Calculated properties

monoclinic zirconium dioxide (P2<sub>1</sub>/c, no. 14), Os dopant on a Zr site (Os<sub>Zr</sub>), spin magnetic moments of 1 and 2 μB in charge states +3 and +2, respectively; DD-r²SCAN + one-dimensional multiphonon theory with HSE06 coupling (remark: the host also self-traps holes; other routes probably dominate; the repulsion is overstated; such values missed their lab check badly, and real capture can be far faster); hole capture cross-section σ<sub>p</sub> at 300 K via direct multiphonon emission, defect charge q = +2 before capture: 2e-21 cm²
beta-gallium(III) oxide, N dopant on an O site (N<sub>O</sub>), 3-fold Ga-coordinated O site, mean distance 1.91 Å, total magnetic moment 0 μB for q = +3 and 1 μB for q = +2, metastable configuration for q = +3; HISS + one-dimensional multiphonon theory with HSE06 coupling (remark: one charge is never the lowest (negative U); a lower electronic state was found; the host also self-traps holes; the repulsion is overstated; such values missed their lab check badly, and real capture can be far faster); hole capture cross-section σ<sub>p</sub> at 300 K via direct multiphonon emission, defect charge q = +2 before capture: 4.1e-24 cm²
monoclinic hafnia (P2<sub>1</sub>/c, no. 14), O self-interstitial (O<sub>i</sub>), spin magnetic moments of 1 and 0 μB in charge states -1 and -2, respectively; r²SCAN + one-dimensional multiphonon theory with HSE06 coupling (remark: one charge is never the lowest (negative U); the host also self-traps holes; from an extrapolated curve; other routes probably dominate; near or past the s-wave limit, so it only shows fast capture; such values missed their lab check badly, and real capture can be far faster); hole capture cross-section σ<sub>p</sub> at 300 K via direct multiphonon emission, defect charge q = -2 before capture: 1.8e-14 cm²
beta-silicon nitride, Rh dopant on a Si site (Rh<sub>Si</sub>), spin magnetic moments of 0 and 1 μB in charge states +1 and 0, respectively; r²SCAN + one-dimensional multiphonon theory with HSE06 coupling (remark: depends on where the coupling is taken; such values missed their lab check badly, and real capture can be far faster); hole capture cross-section σ<sub>p</sub> at 300 K via direct multiphonon emission, defect charge q = 0 before capture: 1.7e-15 cm²
4H-silicon carbide, interstitial Ta atom (Ta<sub>i</sub>), spin magnetic moments of 0 and 1 μB in charge states +3 and +2, respectively; r²SCAN + one-dimensional multiphonon theory with HSE06 coupling (remark: the repulsion is overstated; such values missed their lab check badly, and real capture can be far faster); hole capture cross-section σ<sub>p</sub> at 300 K via direct multiphonon emission, defect charge q = +2 before capture: 7e-21 cm²
InGaZnO$_{4}$ (P2/m), Tc atom occupying a Ga lattice site, ordered-cation model, N↑ − N↓ equivalent to 3 μB at q = +1 and 4 μB at q = 0; HSE06 + one-dimensional multiphonon theory (remark: other routes probably dominate; such values missed their lab check badly, and real capture can be far faster); direct non-radiative multiphonon capture cross-section for electrons at 300 K, defect initially in charge state +1: 9.2e-17 cm²; direct non-radiative multiphonon capture cross-section for electrons at 150 K, defect initially in charge state +1: 2.7e-18 cm²; direct non-radiative multiphonon capture cross-section for electrons at 450 K, defect initially in charge state +1: 4.5e-16 cm²; electron capture coefficient C<sub>n</sub> at 300 K by direct multiphonon capture, initial charge state +1: 2.2e-09 cm³/s; apparent activation energy for thermally activated electron capture, from σ<sub>n</sub>(T) near 300 K, capture at charge +1: 0.12 eV; hole capture cross-section σ<sub>p</sub> at 300 K via direct multiphonon emission, defect charge q = 0 before capture: 9e-23 cm²
silicon, Ge–vacancy pair (Ge<sub>Si</sub>–Vac<sub>Si</sub>), spin magnetic moments of 1 and 0 μB in charge states +1 and 0, respectively; HSE06 + one-dimensional multiphonon theory (remark: the spin is unsure; a lower electronic state was found; near or past the s-wave limit, so it only shows fast capture; such values missed their lab check badly, and real capture can be far faster); hole capture cross-section σ<sub>p</sub> at 300 K via direct multiphonon emission, defect charge q = 0 before capture: 2.6e-14 cm²; hole capture cross-section σ<sub>p</sub> at 150 K via direct multiphonon emission, defect charge q = 0 before capture: 2e-14 cm²; hole capture cross-section σ<sub>p</sub> at 450 K via direct multiphonon emission, defect charge q = 0 before capture: 2.4e-14 cm²; nonradiative hole capture coefficient at 300 K, direct multiphonon emission, for a centre initially in charge state 0: 4.1e-07 cm³/s; E<sub>a</sub> of the hole-capture cross-section σ<sub>p</sub>(T) around 300 K (initial charge state q = 0): 0.00 eV
zinc-blende Si<sub>0.5</sub>Ge<sub>0.5</sub> (F-43m, no. 216), Cd dopant on a Si site (Cd<sub>Si</sub>), ordered compound, not a random alloy, M<sub>tot</sub>(q = -1) = 1 μB, M<sub>tot</sub>(q = -2) = 0 μB; DD-r²SCAN + one-dimensional multiphonon theory with HSE06 coupling (remark: from an extrapolated curve; other routes probably dominate; such values missed their lab check badly, and real capture can be far faster); direct non-radiative multiphonon capture cross-section for electrons at 300 K, defect initially in charge state -1: 5.9e-21 cm²
gallium(III) nitride, Si–vacancy defect pair (Si<sub>Ga</sub>–Vac<sub>N</sub>), μ<sub>tot</sub>(q = +3) = 1 μB, μ<sub>tot</sub>(q = +2) = 0 μB, q = +2 in a metastable atomic configuration; HSE06 + one-dimensional multiphonon theory (remark: one charge is never the lowest (negative U); the pair isn't bound at some charges; other routes probably dominate; the repulsion is overstated; such values missed their lab check badly, and real capture can be far faster); hole capture cross-section σ<sub>p</sub> at 300 K via direct multiphonon emission, defect charge q = +2 before capture: 3.5e-22 cm²; hole capture cross-section σ<sub>p</sub> at 150 K via direct multiphonon emission, defect charge q = +2 before capture: 6e-24 cm²; hole capture cross-section σ<sub>p</sub> at 450 K via direct multiphonon emission, defect charge q = +2 before capture: 2.2e-21 cm²; nonradiative hole capture coefficient at 300 K, direct multiphonon emission, for a centre initially in charge state +2: 3.5e-15 cm³/s; E<sub>a</sub> of the hole-capture cross-section σ<sub>p</sub>(T) around 300 K (initial charge state q = +2): 0.13 eV
ordered Hf<sub>0.5</sub>Zr<sub>0.5</sub>O<sub>2</sub> (Pc, no. 7), Cu dopant on a Hf site (Cu<sub>Hf</sub>), spin magnetic moments of 2 and 1 μB in charge states -1 and -2, respectively; HISS + one-dimensional multiphonon theory with HSE06 coupling (remark: the host also self-traps holes; near or past the s-wave limit, so it only shows fast capture; such values missed their lab check badly, and real capture can be far faster); hole capture cross-section σ<sub>p</sub> at 300 K via direct multiphonon emission, defect charge q = -2 before capture: 1.5e-14 cm²
alpha-aluminum oxide (R-3c, no. 167), Hf dopant on an Al site (Hf<sub>Al</sub>), spin magnetic moments of 1 and 0 μB in charge states 0 and -1, respectively; HSE06 + one-dimensional multiphonon theory (remark: one vibration describes it poorly; such values missed their lab check badly, and real capture can be far faster); direct non-radiative multiphonon capture cross-section for electrons at 300 K, defect initially in charge state 0: 8.6e-22 cm²; direct non-radiative multiphonon capture cross-section for electrons at 450 K, defect initially in charge state 0: 2.5e-19 cm²; electron capture coefficient C<sub>n</sub> at 300 K by direct multiphonon capture, initial charge state 0: 1.6e-14 cm³/s; apparent activation energy for thermally activated electron capture, from σ<sub>n</sub>(T) near 300 K, capture at charge 0: 0.43 eV
indium(III) phosphide, Ga dopant on a P site (Ga<sub>P</sub>), spin magnetic moments of 1 and 0 μB in charge states -1 and -2, respectively; r²SCAN + one-dimensional multiphonon theory with HSE06 coupling (remark: other routes probably dominate; such values missed their lab check badly, and real capture can be far faster); direct non-radiative multiphonon capture cross-section for electrons at 300 K, defect initially in charge state -1: 1e-17 cm²
diamond-cubic Ge (Fd-3m), Pt on Ge's site, net spin 1 μB at charge -1 and 0 μB at charge -2; DD-r²SCAN + one-dimensional multiphonon theory with HSE06 coupling (remark: the spin is unsure; the carrier changes its orbital on the way; such values missed their lab check badly, and real capture can be far faster); direct non-radiative multiphonon capture cross-section for electrons at 300 K, defect initially in charge state -1: 3.8e-17 cm²